DFT results

GGA-PBEsol predicts that the (100) surface plane of CaMnSb2 (space group P4/nmm) (4.3 Å thick film) (remark: not the ground state) has a calculated E_gap of 0.0 eV.